First-principles data

1. cubic HfAuNi₄ [F4̄3m]: PBEsol formation energy per atom -0.47 eV atom⁻¹